Calculated properties

| formula | space group | case | theory | calculated bandgap [eV] |
|---|---|---|---|---|
| platinum nickel silicide (PtNiSi2) | P21, #4 | +1% biaxial strain in the (001) plane | PBE | 0.0 |
| Cu3TaSe2S2 | Cmm2, #35 | +1% biaxial strain in the (001) plane | PBEsol | 1.6 |